{"formula": "CaPt7Sb2P2", "sg": "I4/mmm", "case": "neutral Sb-on-Pt antisite (6-fold site), 24-atom cell", "xc": "BLYP", "remark": "doubtful: the average over energy may be far from the value at the Fermi level itself, and can even change the other way", "DOS within ~0.4 eV of E_F [states/eV per atom]": 0.361}